{"compound": "zinc-blende AlP", "space_group": "F-43m", "method": "a thermal average over PBEsol's bands (fitted to HSE06's)", "electrons' conductivity mass on HSE06's bands [mₑ]": 0.335}
{"compound": "corundum-type gallium oxide", "system": "carriers: electrons", "method": "a thermal average over PBEsol's bands (fitted to HSE06's)", "electrons' conductivity mass on HSE06's bands [mₑ]": 0.266}
{"compound": "NaSiB3", "space_group": "Pnma", "system": "carriers: electrons", "method": "a thermal average over PBEsol's bands (fitted to HSE06's)", "electrons' conductivity mass on HSE06's bands [mₑ]": 0.594}
{"compound": "Al4C3 (aluminum carbide)", "space_group": "P-3m1", "system": "carriers: electrons", "method": "a thermal average over PBEsol's bands (fitted to HSE06's)", "electrons' conductivity mass on HSE06's bands [mₑ]": 0.264}
{"compound": "Ag3GeF7", "space_group": "Cm", "method": "a thermal average over PBEsol's bands (fitted to HSE06's)", "electrons' conductivity mass on HSE06's bands [mₑ]": 0.590}
{"compound": "A-type neodymium oxide", "system": "carriers: electrons", "method": "a thermal average over PBEsol's bands (fitted to HSE06's)", "electrons' conductivity mass on HSE06's bands [mₑ]": 0.807}
{"compound": "zinc-blende GeSi", "method": "a thermal average over PBEsol's bands (fitted to HSE06's)", "electrons' conductivity mass on HSE06's bands [mₑ]": 0.283}
{"compound": "BeP2", "space_group": "Pna21", "system": "carriers: electrons", "method": "a thermal average over PBEsol's bands (fitted to HSE06's)", "electrons' conductivity mass on HSE06's bands [mₑ]": 0.446}
{"compound": "Si11As4", "space_group": "F-43m", "system": "carriers: both", "method": "a thermal average over PBEsol's bands (fitted to HSE06's, with spin-orbit coupling)", "electrons' conductivity mass on HSE06's bands [mₑ]": 0.269, "holes' conductivity mass on HSE06's bands [mₑ]": 0.546}
{"compound": "KPrCd2S4", "space_group": "P-3m1", "system": "carriers: electrons", "method": "a thermal average over PBEsol's bands (fitted to HSE06's)", "electrons' conductivity mass on HSE06's bands [mₑ]": 0.250}
{"compound": "GeSi7C8", "space_group": "P-4m2", "system": "carriers: electrons", "method": "a thermal average over PBEsol's bands (fitted to HSE06's)", "electrons' conductivity mass on HSE06's bands [mₑ]": 0.306}
{"compound": "BeZn2HgSe4", "space_group": "I-4", "system": "carriers: electrons", "method": "a thermal average over PBEsol's bands (fitted to HSE06's)", "electrons' conductivity mass on HSE06's bands [mₑ]": 0.151}
{"compound": "2H-SiC", "space_group": "P63mc", "system": "carriers: electrons", "method": "a thermal average over PBEsol's bands (fitted to HSE06's)", "electrons' conductivity mass on HSE06's bands [mₑ]": 0.344}
{"compound": "Ga3InN4", "space_group": "I-42m", "system": "carriers: electrons", "method": "a thermal average over PBEsol's bands (fitted to HSE06's)", "electrons' conductivity mass on HSE06's bands [mₑ]": 0.170}
{"compound": "ZnCdSe2", "space_group": "P3m1", "system": "carriers: electrons", "method": "a thermal average over PBEsol's bands (fitted to HSE06's)", "electrons' conductivity mass on HSE06's bands [mₑ]": 0.134}
{"compound": "GeBr4 (germanium tetrabromide)", "space_group": "P-43m", "system": "carriers: electrons", "method": "a thermal average over PBEsol's bands (fitted to HSE06's)", "electrons' conductivity mass on HSE06's bands [mₑ]": 0.513}